Computed values

Formula	Space group	Method	Modulus of elasticity in shear [GPa]	Young modulus [GPa]
Hf2TaGe2	P4/mbm	r²SCAN	104	258